Compound  Symmetry  Case  Functional  Remark  Result
Ag2HgSiSe2Te2  C2  Li substituting for Hg, 1 in 4  DFT (PBEsol)  -  theoretical energy gap between occupied and unoccupied states 0.000 eV
Ga4Al3P3Sb4  R3m  Si substituting for P (site 3 of 3), 16.7% Si  DFT (r2SCAN)  -  theoretical energy gap between occupied and unoccupied states 0.000 eV
trigonal zinc sulphide  P3m1  Sn_S (site 8 of 8), dopant: Sn, 12.5%  SG4  -  theoretical energy gap between occupied and unoccupied states 0.000 eV
alpha-gallium(III) oxide  R-3c  P_Ga, 1 in every 16 substituted  HISS  -  theoretical energy gap between occupied and unoccupied states 3.019 eV
HfPtSi  Pnma  Fe substituting for Pt, 1 in 8  hybrid DFT (HSE06)  doubtful: the moment doesn't fit the electron count, so bands are partly filled on this k-mesh  theoretical energy gap between occupied and unoccupied states 0.000 eV; total spin moment ms of the cell 2.5 μB; max. atomic spin moment ms 2.779 μB
Ti3Al  P63/mmc  Sb substituting for Ti, 1 in 18  vdW-DF-cx  -  theoretical energy gap between occupied and unoccupied states 0.000 eV
NaCdAs  Pnma  -  rMS-RPBEl  -  theoretical energy gap between occupied and unoccupied states 0.019 eV
β-aluminium titanate  -  Cr_Al, dopant: Cr, 25%  DFT (PBEsol)  -  theoretical energy gap between occupied and unoccupied states 0.623 eV